Computed values

C1 Pb1 Se1 Si1 [No. 160], at p = 2 GPa by r2SCAN -> average electron effective mass 0.35 mₑ